Relaxed structures from a DFT study of the reaction Hf-O + H2O → Hf-OH + H-O of one molecule with one Hf-O bond in amorphous La2Hf2O7

They can include metastable forms, forms that only their symmetry keeps from distorting, and reference structures, such as a clean host or a free molecule. Many lattices were held, and may come from another functional. Learned potentials proposed many of the starting structures, and made any amorphous part.

A cell of the film after the reaction (2 H, 20 Hf, 20 La and 71 O atoms), relaxed in r2SCAN+rVV10:
113
Lattice="11.8788 0.213 0.0345 0.2146 11.7602 0.1071 0.031 0.102 11.602" pbc="T T T"
O 4.235 0.789 0.239
O 11.249 2.693 0.21
O 0.956 7.307 0.178
O 9.121 4.994 0.306
O 6.845 8 0.301
O 8.272 1.945 0.376
O 1.433 4.648 0.843
O 1.386 0.852 0.872
O 5.232 3.836 0.903
O 4.499 9.724 0.957
Hf 9.582 3.215 1.255
Hf 3.499 4.944 1.274
O 10.152 10.848 1.394
Hf 3.01 11.18 1.441
La 7.063 5.673 1.509
Hf 0.892 2.756 1.558
Hf 8.267 0.223 1.732
O 4.687 6.742 1.679
Hf 4.747 1.974 1.782
La 11.579 6.555 1.777
O 9.551 7.894 1.784
O 2.948 2.926 1.884
Hf 5.736 8.513 2.095
O 7.272 10.04 2.297
O 11.117 4.185 2.352
O 6.604 1.353 2.512
O 9.702 1.567 2.534
O 1.696 10.181 2.523
O 8.251 3.87 2.673
O 3.856 0.395 2.843
O 2.845 5.39 3.215
O 7.224 7.533 3.227
Hf 8.836 8.975 3.333
O 0.603 1.982 3.426
La 11.51 11.554 3.413
H 2.041 5.923 3.498
O 4.728 9.21 3.661
O 4.836 2.907 3.788
O 6.18 4.977 3.792
O 0.709 6.932 3.764
O 10.852 9.274 3.844
Hf 6.903 2.989 3.929
O 8.804 11.122 3.915
La 2.423 8.792 4.348
La 5.955 11.115 4.331
La 10.513 3.362 4.486
La 2.638 1.66 4.587
Hf 4.285 4.964 4.689
O 10.353 1.12 5.225
O 7.005 1.398 5.196
Hf 11.185 7.78 5.176
O 9.019 8.088 5.205
O 10.649 5.723 5.328
O 8.2 3.795 5.396
O 1.708 11.255 5.404
La 7.48 6.214 5.523
O 2.958 6.522 5.507
H 2.05 6.206 5.641
O 4.192 0.286 5.755
O 3.269 3.665 5.762
Hf 8.823 11.878 5.892
O 5.337 5.905 6.051
O 0.794 8.493 6.082
O 3.716 9.214 6.345
O 7.311 10.608 6.339
O 10.139 10.643 6.846
O 1.713 1.73 6.963
Hf 3.105 10.906 6.98
La 11.687 0.491 7.089
O 10.52 3.37 7.128
Hf 10.877 5.443 7.338
La 5.68 1.213 7.389
Hf 8.35 3.317 7.402
O 0.949 4.924 7.448
O 10.822 7.528 7.367
O 8.312 1.284 7.601
Hf 2.478 3.556 7.612
La 4.166 7.267 7.561
La 8.695 8.988 7.635
O 6.434 3.502 7.759
O 8.78 5.357 7.763
O 6.736 7.486 7.793
O 1.427 10.349 8.038
Hf 0.441 8.622 8.146
O 3.556 5.124 8.443
O 3.984 2.467 8.493
O 4.24 11.379 8.609
O 1.923 7.646 8.965
O 0.59 0.672 9.417
La 11.231 2.772 9.521
O 8.711 3.274 9.546
O 10.905 5.264 9.486
O 1.642 3.248 9.597
O 7.437 9.594 9.579
O 6.237 1.135 9.653
La 5.191 4.058 9.714
O 4.814 8.372 9.743
O 11.068 9.432 9.659
Hf 6.678 7.662 9.819
O 9.967 0.569 9.853
La 2.707 1.105 9.93
Hf 8.901 5.418 9.919
O 8.824 7.407 9.859
La 1.418 5.554 10.042
Hf 8.171 1.272 10.127
O 6.844 5.656 10.336
La 5.686 10.796 10.578
O 3.572 5.73 11.045
La 11.929 11.154 11.077
O 2.441 10.577 11.163
La 3.066 8.263 11.275
La 9.067 9.255 11.414
O 7.876 11.424 11.56

A cell of the film with the gas or its products, at a minimum along the reaction's path (2 H, 20 Hf, 20 La and 71 O atoms), relaxed in r2SCAN+rVV10:
113
Lattice="11.8788 0.213 0.0345 0.2146 11.7602 0.1071 0.031 0.102 11.602" pbc="T T T"
O 4.252 0.951 0.248
O 11.32 2.804 0.243
O 0.955 7.396 0.188
O 8.393 1.98 0.368
O 9.165 5.09 0.391
O 6.918 7.989 0.359
O 1.454 4.726 0.948
O 4.614 9.891 0.949
O 1.401 0.885 1.006
O 5.221 3.99 1.066
Hf 9.638 3.271 1.296
O 10.283 10.969 1.314
Hf 3.462 5.091 1.396
Hf 2.995 11.197 1.51
Hf 0.916 2.803 1.645
La 7.103 5.721 1.609
O 4.631 6.988 1.598
Hf 8.38 0.282 1.746
Hf 4.731 2.095 1.809
La 11.53 6.575 1.765
O 9.534 7.973 1.993
O 2.956 3.08 2.098
Hf 5.806 8.605 2.099
O 7.397 10.078 2.264
O 11.147 4.212 2.428
O 6.615 1.393 2.461
O 9.76 1.655 2.582
O 1.848 10.049 2.626
O 8.233 3.883 2.654
O 3.79 0.53 2.837
O 3.176 5.725 3.338
O 7.145 7.55 3.313
O 0.597 1.986 3.493
La 11.547 11.534 3.477
O 0.635 7.069 3.625
Hf 8.788 9.032 3.62
O 4.733 9.333 3.6
O 8.99 11.248 3.828
O 4.943 2.835 3.917
Hf 7.01 2.955 3.978
O 6.308 4.93 3.963
O 10.783 9.362 4.075
La 5.853 11.325 4.105
La 2.66 8.301 4.159
La 10.585 3.354 4.576
Hf 4.361 4.853 4.593
La 2.58 1.729 4.693
O 7.017 1.266 5.196
Hf 11.299 7.732 5.179
O 7.533 9.92 5.223
O 10.265 1.088 5.334
O 9.128 7.787 5.3
O 8.272 3.765 5.426
O 10.948 5.643 5.383
O 1.663 11.455 5.538
O 4.195 0.297 5.734
La 7.321 6.314 5.663
O 4.873 6.372 5.721
O 3.19 3.795 5.783
Hf 8.805 11.768 5.934
O 1.053 8.304 6.046
H 7.041 9.6 6.001
O 3.708 9.117 6.266
O 10.154 10.559 6.846
Hf 3.137 10.837 6.891
O 1.505 1.995 6.992
La 11.667 0.515 7.157
O 10.555 3.421 7.2
La 5.672 1.319 7.363
Hf 8.395 3.395 7.444
Hf 10.956 5.45 7.388
O 10.984 7.524 7.383
O 7.303 10.909 7.367
O 8.384 1.403 7.586
Hf 2.481 3.655 7.665
O 6.447 3.681 7.703
O 1.02 5.066 7.677
La 4.186 7.372 7.723
O 8.855 5.47 7.808
O 6.715 7.478 7.83
La 9.041 8.841 7.88
O 1.489 10.362 8.026
Hf 0.626 8.59 8.086
H 7.374 10.765 8.332
O 3.989 2.526 8.484
O 3.676 5.204 8.457
O 4.225 11.4 8.549
O 2.068 7.703 9.055
O 0.645 0.679 9.458
O 11.106 9.405 9.471
O 6.285 1.221 9.632
La 11.313 2.806 9.56
O 8.737 3.337 9.584
O 10.937 5.28 9.579
O 1.729 3.293 9.701
O 7.513 9.608 9.672
O 10.017 0.599 9.779
La 5.204 4.108 9.759
O 4.891 8.467 9.827
La 2.752 1.118 9.936
Hf 6.731 7.7 9.888
Hf 8.95 5.44 9.989
O 8.88 7.444 9.955
Hf 8.231 1.31 10.121
La 1.438 5.61 10.139
O 6.877 5.689 10.379
La 5.711 10.893 10.579
La 11.938 11.063 10.984
O 3.589 5.787 11.106
O 2.453 10.619 11.222
La 3.131 8.306 11.386
O 7.918 11.488 11.559
La 9.014 9.282 11.667

A cell of the film after the reaction (2 H, 20 Hf, 20 La and 71 O atoms), relaxed in r2SCAN+rVV10:
113
Lattice="11.8573 -0.4144 -0.0986 -0.4156 11.5964 -0.2173 -0.1021 -0.2218 11.5082" pbc="T T T"
Hf 4.091 6.162 -0.143
O 11.393 8.869 -0.096
O 1.091 2.241 -0.043
O 10.437 3.576 0.01
O 5.072 4.368 0.039
Hf 10.413 7.086 0.037
O 6.802 8.798 0.289
O 4.074 1.756 0.372
O 7.69 3.53 0.518
La 0.823 4.578 0.641
O 1.787 11.312 0.559
O 10.372 0.992 0.84
La 8.437 10.737 0.838
O 4.201 9.589 0.985
La 1.668 8.948 1.092
O -0.005 6.676 1.329
O 3.025 5.283 1.495
La 7.278 5.64 1.482
O 5.062 6.927 1.479
Hf 4.178 3.44 1.669
O 9.383 7.43 1.751
La 0.461 0.742 2.011
La 9.326 2.676 2.095
Hf 5.787 8.82 2.065
O 10.303 10.378 2.208
La 4.261 0.143 2.269
O 5.423 2.18 2.583
O 2.497 2.638 2.56
O 11.653 3.437 2.643
O 7.736 9.331 2.818
O 8.41 0.638 2.886
O 2.594 7.905 3.021
O 5.145 4.705 3.107
O 8.7 4.904 3.121
O 5.589 10.594 3.055
O -0.141 8.657 3.214
O 1.803 10.762 3.209
Hf 3.893 6.334 3.319
Hf 9.704 8.836 3.281
La 11.075 5.844 3.465
O 5.506 7.684 3.902
Hf 1.295 3.365 4.069
O 2.346 5.123 4.106
Hf 7.222 11.099 4.076
O 0.533 1.379 4.399
Hf 1.482 8.998 4.372
O 4.208 0.595 4.682
O 9.697 7.347 4.685
La 5.114 2.822 4.801
O 9.033 10.238 4.948
Hf 2.276 0.428 5.084
La 7.758 5.966 5.297
O 2.586 2.512 5.427
O 0.345 4.572 5.438
O 3.828 6.517 5.434
O 6.911 1.018 5.474
O 0.767 7.414 5.48
O 3.197 9.378 5.507
O 6.447 9.712 5.738
O 0.659 10.452 5.656
Hf 4.883 8.22 6.007
O 9.989 2.168 6.136
O 6.649 4.13 6.08
Hf 1.981 5.865 6.114
La 11.081 0.119 6.362
O 9.665 5.044 6.386
La 5.203 -0.054 6.843
Hf 8.225 9.541 6.813
Hf 11.065 3.641 6.993
O 6.01 6.843 6.996
La 10.728 7.151 6.955
O 8.429 7.577 7.049
O 2.764 0.444 7.093
La 7.901 2.436 7.201
O 4.716 2.504 7.237
O 2.83 4.472 7.318
O 10.271 9.524 7.504
O 8.944 -0.042 7.587
Hf 2.646 2.47 7.562
O 0.499 2.449 7.705
O 0.412 5.718 7.744
O 2.644 7.186 7.72
O 4.508 9.31 7.735
La 2.119 9.761 7.744
La 5.079 4.938 7.853
O 6.484 0.825 8.514
O 7.187 9.474 8.64
O 10.091 3.591 8.798
O 0.496 8.425 8.899
O 7.035 3.998 9.093
Hf 1.493 6.657 9.221
La 7.473 7.138 9.229
Hf 7.997 -0.182 9.433
O 3.075 2.329 9.511
Hf 10.871 9.406 9.516
O 0.76 -0.196 9.641
H 11.072 4.968 9.602
O 9.697 7.688 9.644
O 3.235 10.937 9.559
O 8.532 1.733 9.915
H 2.659 3.953 9.88
O 5.222 6.592 9.922
O 9.385 10.723 10.043
La 10.96 1.362 10.095
O 2.478 4.903 10.155
La 4.914 9.39 10.211
O -0.29 5.976 10.314
La 5.773 2.071 10.437
Hf 8.709 3.77 10.353
Hf 2.431 0.7 10.675
O 2.556 7.394 10.86
O 6.757 -0.261 11.043
O 8.582 5.725 11.009

A cell of the film after the reaction (2 H, 20 Hf, 20 La and 71 O atoms), relaxed in r2SCAN+rVV10:
113
Lattice="11.8788 0.213 0.0345 0.2146 11.7602 0.1071 0.031 0.102 11.602" pbc="T T T"
O 4.137 0.741 0.227
O 11.227 2.638 0.246
O 0.986 7.251 0.179
O 9.143 4.988 0.304
O 6.919 7.995 0.262
O 8.285 1.915 0.363
O 5.19 3.781 0.858
O 1.397 4.586 0.857
O 4.518 9.708 0.999
O 1.173 0.666 1.202
Hf 9.544 3.196 1.288
Hf 3.444 4.867 1.283
La 7.021 5.628 1.427
O 10.158 10.853 1.41
O 4.791 6.743 1.54
Hf 2.971 11.111 1.502
Hf 0.831 2.711 1.62
Hf 8.278 0.211 1.742
Hf 4.737 1.928 1.756
La 11.581 6.499 1.788
O 9.641 7.953 1.776
O 2.893 2.845 1.862
Hf 5.795 8.472 2.042
O 7.299 10.001 2.241
O 11.068 4.157 2.373
O 6.577 1.3 2.49
O 9.678 1.574 2.573
O 8.106 3.849 2.609
O 1.822 9.951 2.616
O 3.864 0.345 2.848
O 7.289 7.444 3.144
O 3.108 5.511 3.156
Hf 8.835 8.98 3.304
La 11.647 11.551 3.442
O 0.597 2.07 3.534
O 4.814 2.91 3.672
O 4.86 9.006 3.733
O 0.511 7 3.756
O 10.767 9.4 3.941
O 8.68 11.133 3.919
Hf 6.863 2.95 3.956
O 6.195 4.89 4.169
La 2.456 8.348 4.288
La 5.948 11.07 4.307
La 10.526 3.356 4.54
La 2.67 1.693 4.569
Hf 4.203 5.048 4.66
H 5.163 7.7 4.771
O 10.327 1.092 5.232
O 6.941 1.358 5.203
Hf 11.126 7.845 5.199
O 8.946 8.094 5.206
O 5.163 6.876 5.348
O 8.262 3.715 5.388
O 10.541 5.756 5.364
O 1.597 11.41 5.409
La 7.537 6.219 5.559
O 4.174 0.257 5.712
O 3.37 3.632 5.782
O 2.805 6.286 5.775
Hf 8.794 11.863 5.878
H 1.992 5.866 6.127
O 0.789 8.512 6.061
O 3.586 9.177 6.273
O 7.284 10.59 6.365
O 10.102 10.641 6.883
Hf 3.02 10.903 6.875
O 1.741 1.74 7.021
La 11.634 0.549 7.119
O 10.532 3.367 7.159
Hf 10.873 5.459 7.34
La 5.646 1.197 7.364
Hf 8.341 3.309 7.4
O 0.961 4.928 7.4
O 10.815 7.547 7.392
O 8.265 1.285 7.594
Hf 2.502 3.555 7.612
La 4.113 7.363 7.612
La 8.672 9.003 7.633
O 6.412 3.579 7.662
O 8.782 5.355 7.762
O 6.636 7.331 7.793
O 1.384 10.4 8.025
Hf 0.431 8.653 8.142
O 3.627 5.154 8.384
O 4.008 2.477 8.506
O 4.194 11.347 8.528
O 1.922 7.675 8.957
O 0.584 0.704 9.489
O 8.682 3.276 9.543
O 10.911 5.272 9.487
O 7.397 9.571 9.536
O 6.216 1.119 9.64
La 11.236 2.797 9.562
O 1.668 3.266 9.589
La 5.189 4.077 9.711
O 11.07 9.43 9.677
O 9.96 0.577 9.794
O 8.808 7.399 9.812
Hf 6.67 7.638 9.82
O 4.813 8.388 9.778
La 2.728 1.048 9.853
Hf 8.907 5.412 9.921
La 1.419 5.569 10.048
Hf 8.161 1.254 10.11
O 6.856 5.642 10.39
La 5.678 10.784 10.579
O 3.545 5.708 11.042
La 11.898 11.18 11.115
O 2.4 10.567 11.216
La 3.073 8.234 11.342
La 9.082 9.244 11.4
O 7.88 11.404 11.534

A cell of the film after the reaction (2 H, 20 Hf, 20 La and 71 O atoms), relaxed in r2SCAN+rVV10:
113
Lattice="11.8788 0.213 0.0345 0.2146 11.7602 0.1071 0.031 0.102 11.602" pbc="T T T"
O 4.198 0.713 0.289
O 8.434 1.92 0.338
O 9.347 5.071 0.34
O 1.025 7.255 0.274
O 6.992 8.116 0.293
O 11.171 2.546 0.4
O 4.82 3.613 0.59
H 7.651 2.484 0.676
O 1.498 4.554 0.81
O 4.591 9.773 0.884
O 1.414 0.756 0.966
H 6.218 3.691 1.052
Hf 3.446 4.969 1.288
Hf 9.627 3.402 1.468
O 7.102 3.569 1.541
Hf 3.052 11.091 1.509
O 10.303 11.067 1.468
Hf 0.944 2.659 1.627
O 4.799 6.882 1.562
La 7.549 5.997 1.764
La 11.626 6.501 1.837
Hf 4.694 1.913 1.855
O 9.499 7.848 1.876
Hf 8.485 11.918 1.904
Hf 5.782 8.574 2.027
O 2.904 2.954 2.241
O 7.424 10.053 2.25
O 6.484 1.056 2.392
O 11.325 4.128 2.404
O 1.862 9.966 2.668
O 3.769 0.408 2.908
O 9.004 1.958 2.852
O 8.902 4.531 3.048
O 3.235 5.631 3.23
O 0.527 1.814 3.426
O 7.191 7.692 3.407
Hf 8.865 8.99 3.451
O 4.723 9.295 3.542
O 5.12 2.91 3.695
Hf 7.267 2.998 3.733
La 11.755 11.419 3.65
O 0.674 6.954 3.761
O 6.461 4.975 3.904
O 10.859 9.264 3.927
O 8.888 11.117 3.931
La 2.685 8.221 4.177
La 5.926 11.162 4.318
Hf 4.485 4.816 4.478
La 2.571 1.741 4.632
La 10.624 3.464 4.628
O 7.05 1.418 5.089
Hf 11.289 7.779 5.24
O 10.381 1.165 5.276
O 9.053 8.028 5.299
O 8.309 3.724 5.445
O 10.789 5.747 5.446
O 1.62 11.455 5.49
La 7.38 6.277 5.636
O 4.913 6.37 5.632
O 4.148 0.334 5.739
O 3.354 3.76 5.732
Hf 8.834 11.949 5.851
O 0.994 8.397 6.088
O 3.699 9.157 6.212
O 7.348 10.629 6.304
O 1.461 2.083 6.832
O 10.161 10.695 6.856
Hf 3.077 10.851 6.869
La 11.63 0.635 7.225
La 5.661 1.326 7.316
O 10.551 3.437 7.279
Hf 8.389 3.384 7.432
Hf 10.92 5.518 7.442
O 10.883 7.614 7.437
O 8.267 1.336 7.633
Hf 2.476 3.676 7.567
O 0.999 5.089 7.569
La 4.196 7.393 7.65
La 8.755 9.048 7.612
O 6.449 3.657 7.688
O 8.809 5.423 7.825
O 6.67 7.402 7.817
O 1.426 10.442 8.014
Hf 0.504 8.695 8.172
O 3.979 2.538 8.406
O 3.62 5.255 8.389
O 4.209 11.396 8.518
O 2.003 7.765 9.019
O 0.703 0.797 9.493
O 7.508 9.612 9.547
O 6.259 1.175 9.61
O 1.743 3.328 9.619
O 8.704 3.299 9.597
O 10.941 5.316 9.57
O 10.067 0.652 9.681
La 11.308 2.885 9.694
La 5.168 4.178 9.693
O 11.151 9.488 9.721
O 4.899 8.449 9.774
La 2.83 1.15 9.939
O 8.872 7.434 9.888
Hf 6.746 7.683 9.868
Hf 8.239 1.256 9.98
Hf 8.921 5.438 9.969
La 1.464 5.633 10.058
O 6.901 5.688 10.408
La 5.746 10.829 10.531
O 3.583 5.843 11.055
La 11.984 11.288 11.15
O 2.418 10.555 11.222
La 3.119 8.279 11.319
La 9.158 9.295 11.424
O 8.002 11.451 11.495

A cell of the film after the reaction (2 H, 20 Hf, 20 La and 71 O atoms), relaxed in r2SCAN+rVV10:
113
Lattice="11.8573 -0.4144 -0.0986 -0.4156 11.5964 -0.2173 -0.1021 -0.2218 11.5082" pbc="T T T"
O 6.749 8.735 -0.022
O 1.043 2.151 0.066
O 5.218 4.244 0.117
O 11.082 8.445 0.116
O 3.99 1.678 0.481
La 1.075 4.426 0.633
O 1.716 11.118 0.637
O 8.045 3.604 0.814
La 1.779 8.705 0.929
La 8.158 11.116 0.942
O 10.358 1.366 0.973
O 4.322 9.572 1.048
O 10.202 10.357 1.351
O 3.127 5.33 1.48
O 9.826 6.543 1.538
O 5.212 6.859 1.474
La 7.473 5.65 1.557
Hf 4.302 3.396 1.729
Hf 5.988 8.732 1.896
La 0.38 0.638 2.126
Hf 10.139 8.537 2.161
La 4.341 0.025 2.314
O 8.091 8.833 2.262
La 9.404 2.747 2.536
O 2.498 2.804 2.554
O 5.469 2.103 2.688
O 6.119 10.642 2.739
O -0.145 4.044 2.828
O 0.173 8.023 2.753
O 2.717 8.003 3.012
O 8.802 0.638 3.246
O 5.12 4.662 3.222
Hf 3.939 6.397 3.286
O 1.844 10.823 3.261
O 8.644 4.884 3.438
O 11.157 9.688 3.622
La 11.016 5.712 3.821
O 5.577 7.76 3.892
Hf 1.381 3.444 4.12
O 2.303 5.278 4.089
O 9.573 7.594 4.24
Hf 1.302 9.057 4.247
H 10.482 10 4.257
Hf 7.27 11.196 4.278
O 0.583 1.46 4.439
H 9.3 8.457 4.603
O 4.279 0.523 4.74
La 5.136 2.841 4.871
Hf 2.311 0.452 5.137
O 8.993 10.382 5.143
La 7.69 6.085 5.318
O 3.066 9.244 5.444
O 6.896 1.1 5.504
O 2.682 2.548 5.456
O 3.924 6.486 5.451
O 0.675 7.481 5.509
O 0.469 4.601 5.6
O 6.442 9.824 5.755
O 0.737 10.516 5.775
Hf 4.865 8.287 5.939
O 10.042 2.302 6.039
O 6.659 4.207 6.14
Hf 2.044 5.987 6.12
O 9.882 5.25 6.196
La 11.104 0.273 6.43
La 5.162 -0.036 6.936
O 8.509 7.692 6.921
Hf 8.277 9.656 6.936
O 6.03 6.985 7.012
O 2.774 0.518 7.143
Hf 11.056 3.728 7.1
La 7.933 2.481 7.239
La 10.792 7.228 7.171
O 2.779 4.532 7.305
O 4.689 2.561 7.482
Hf 2.607 2.532 7.66
O 2.576 7.229 7.723
O 4.448 9.379 7.654
O 10.261 9.539 7.745
La 2.03 9.718 7.702
O 9.078 0.094 7.783
O 0.453 2.501 7.786
La 5.046 5.043 7.819
O 0.251 5.742 8.129
O 6.569 0.861 8.463
O 9.761 3.389 8.642
O 7.118 9.562 8.624
O 6.94 3.756 9.16
O 0.576 8.489 9.189
La 7.429 7.281 9.304
Hf 1.625 6.602 9.406
O 9.842 7.373 9.475
O 3.168 10.948 9.54
Hf 7.928 -0.144 9.552
O 2.968 2.109 9.558
O 0.187 11.347 9.652
O 5.372 6.336 9.805
Hf 10.806 9.31 9.78
La 5.327 2.055 10.109
La 10.916 1.28 10.158
O 2.625 5 10.192
La 4.79 9.349 10.16
O 9.272 10.634 10.206
O 8.567 1.627 10.282
Hf 8.577 3.676 10.389
O 3.042 7.582 10.707
Hf 2.342 0.565 10.802
O 8.339 5.68 10.836
O 6.541 -0.236 11.009
O 10.548 4.102 11.124
Hf 10.383 6.244 11.15
O 0.563 6.441 11.242
Hf 4.12 5.827 11.289

A cell of the film after the reaction (2 H, 20 Hf, 20 La and 71 O atoms), relaxed in r2SCAN+rVV10:
113
Lattice="11.8573 -0.4144 -0.0986 -0.4156 11.5964 -0.2173 -0.1021 -0.2218 11.5082" pbc="T T T"
O 11.01 8.884 -0.098
O 4.948 4.351 -0.004
O 1.066 2.342 0.058
O 7.424 3.787 0.189
O 6.861 8.831 0.336
O 4.051 1.751 0.463
La 0.891 4.673 0.652
O 1.669 11.319 0.7
O 10.349 0.953 0.931
La 8.818 10.235 0.867
La 1.63 8.928 1.008
O 4.275 9.645 1.063
La 7.38 5.665 1.416
O 9.447 7.128 1.401
La 8.141 2.025 1.524
O 5.106 6.922 1.529
O 3.032 5.323 1.566
Hf 4.265 3.465 1.693
Hf 5.853 8.779 2.121
La 0.346 0.832 2.21
La 4.329 0.118 2.316
O 10.485 10.079 2.423
O 5.706 2.198 2.46
O 8.422 0.163 2.75
O 2.761 2.579 2.769
O 0.03 3.845 2.81
O 8.317 4.035 2.826
O 0.146 8.192 2.828
O 7.892 8.951 2.998
O 2.705 8.033 3.067
Hf 10.023 8.175 3.058
O 5.143 4.703 3.155
O 5.592 10.449 3.202
O 1.795 10.831 3.299
Hf 3.889 6.408 3.352
O 5.53 7.667 4.019
Hf 1.506 3.457 4.142
Hf 7.301 10.922 4.132
La 10.125 4.227 4.167
O 2.434 5.226 4.219
O 9.461 6.504 4.151
Hf 1.327 9.137 4.328
O 0.656 1.498 4.539
H 0.428 6.919 4.555
O 4.348 0.628 4.706
La 5.283 2.865 4.742
O 10.902 8.661 4.908
H 10.424 9.494 5.097
Hf 2.409 0.538 5.154
La 7.383 6.397 5.192
O 9.019 10.579 5.233
O 7.075 1.019 5.402
O 0.797 7.278 5.387
O 2.777 2.6 5.541
O 3.027 9.226 5.523
O 3.981 6.449 5.577
O 0.527 4.501 5.668
O 6.454 9.75 5.844
O 0.821 10.663 5.781
O 6.72 4.315 5.948
O 10.165 2.416 5.952
Hf 4.782 8.333 6.085
Hf 2.13 5.883 6.257
La 11.176 0.293 6.44
O 9.793 5.011 6.524
O 8.447 7.802 6.826
La 5.359 0.054 6.879
La 10.688 7.185 6.944
Hf 8.287 9.802 6.975
O 2.986 0.526 7.147
La 8.047 2.543 7.093
O 6.021 7.042 7.113
Hf 11.236 3.713 7.272
O 4.839 2.616 7.419
O 2.873 4.528 7.502
O 10.284 9.617 7.559
Hf 2.739 2.522 7.673
O 2.601 7.298 7.715
O 4.474 9.487 7.743
O 0.588 2.458 7.842
La 5.152 5.019 7.825
La 2.115 9.879 7.793
O 9.142 0.235 7.885
O 0.362 5.801 8.052
O 6.658 0.963 8.536
O 9.951 3.176 8.738
O 7.175 9.682 8.75
O 7.133 3.985 8.862
O 0.545 8.562 8.984
La 7.39 7.318 9.149
O 9.811 7.502 9.345
Hf 1.58 6.784 9.424
Hf 10.894 9.419 9.533
O 3.14 2.152 9.565
O 0.725 -0.144 9.734
Hf 7.99 -0.007 9.69
O 3.189 10.947 9.731
O 5.314 6.459 9.896
O 9.374 10.694 10.106
La 10.964 1.286 10.164
La 5.444 2.205 10.164
Hf 8.646 3.881 10.209
O 2.399 5.159 10.327
La 4.855 9.448 10.319
O 8.633 1.783 10.477
O 8.309 5.857 10.724
O 2.956 7.746 10.72
Hf 2.383 0.704 10.843
O 6.687 -0.053 11.216
O 10.412 4.433 11.225
Hf 10.262 6.628 11.157
Hf 3.978 5.963 11.331
O 0.428 6.756 11.251

A cell of the film after the reaction (2 H, 20 Hf, 20 La and 71 O atoms), relaxed in r2SCAN+rVV10:
113
Lattice="11.8788 0.213 0.0345 0.2146 11.7602 0.1071 0.031 0.102 11.602" pbc="T T T"
O 4.607 3.203 0.237
O 0.926 7.138 0.198
O 4.213 0.522 0.257
O 9.414 4.927 0.267
O 6.716 8.02 0.315
O 8.443 1.817 0.361
O 11.14 2.324 0.408
O 1.358 4.338 0.684
O 1.469 0.76 0.837
O 4.571 9.774 0.878
Hf 3.379 4.599 1.155
Hf 9.517 3.175 1.415
La 7.633 6.097 1.407
Hf 3.025 11.046 1.489
O 10.284 10.966 1.461
Hf 0.845 2.543 1.613
Hf 8.29 0.164 1.746
Hf 4.734 1.791 1.753
O 9.463 7.783 1.791
La 11.705 6.392 1.851
H 5.944 4.36 2.009
O 3.982 7.519 1.953
O 5.33 5.115 2.074
Hf 5.731 8.675 2.127
O 2.868 2.768 2.161
O 7.798 3.949 2.248
O 7.352 10.043 2.264
O 6.557 1.112 2.413
H 3.691 6.652 2.386
O 11.115 4.026 2.474
O 1.828 10.046 2.761
O 3.831 0.325 2.868
O 9.145 1.81 2.911
O 3.017 5.475 2.989
O 7.137 7.565 3.28
O 0.557 1.662 3.398
Hf 8.829 8.931 3.406
O 5.099 2.817 3.591
La 11.657 11.345 3.639
O 4.814 9.387 3.705
O 0.703 6.97 3.763
O 10.809 9.173 3.841
Hf 7.224 2.82 3.879
O 8.859 11.033 3.966
La 2.703 8.289 4.199
Hf 4.472 4.812 4.262
La 5.986 11.196 4.365
La 2.651 1.682 4.578
O 6.493 4.636 4.552
La 10.939 3.261 4.787
O 7.031 1.285 5.21
Hf 11.274 7.746 5.202
O 9.003 7.991 5.24
O 10.448 0.998 5.299
O 8.632 3.459 5.329
O 4.678 6.506 5.337
O 10.803 5.701 5.386
O 3.376 3.81 5.585
O 1.69 11.51 5.647
La 7.201 6.386 5.683
O 4.177 0.308 5.805
Hf 8.881 11.849 5.927
O 0.91 8.463 6.073
O 3.671 9.16 6.274
O 7.411 10.517 6.378
O 1.21 2.371 6.463
O 10.21 10.605 6.935
Hf 3.105 10.846 6.972
La 11.691 0.62 7.253
Hf 8.441 3.321 7.346
O 10.584 3.416 7.345
La 5.689 1.278 7.37
Hf 2.427 3.715 7.408
Hf 10.922 5.509 7.388
O 10.834 7.589 7.403
O 1.02 5.208 7.469
O 8.311 1.289 7.604
O 6.499 3.588 7.62
La 4.068 7.334 7.607
La 8.762 8.977 7.63
O 8.793 5.401 7.764
O 6.522 7.275 7.829
Hf 0.437 8.702 8.148
O 1.421 10.415 8.089
O 3.898 2.519 8.248
O 3.607 5.216 8.354
O 4.196 11.428 8.636
O 1.931 7.738 8.968
O 0.782 0.852 9.439
O 1.682 3.359 9.427
O 10.942 5.329 9.505
O 7.46 9.508 9.542
O 8.692 3.285 9.55
La 5.224 4.125 9.603
O 10.081 0.699 9.663
O 6.254 1.205 9.652
La 11.283 2.9 9.726
O 4.808 8.394 9.736
O 11.057 9.479 9.714
Hf 8.926 5.377 9.905
Hf 6.65 7.636 9.856
La 2.88 1.323 10.016
La 1.459 5.616 9.985
O 8.805 7.38 9.954
Hf 8.232 1.263 10.076
O 6.908 5.644 10.457
La 5.71 10.785 10.528
O 3.598 5.794 11.118
La 11.979 11.372 11.123
La 3.037 8.242 11.333
La 9.209 9.277 11.345
O 2.304 10.442 11.281
O 7.998 11.359 11.47
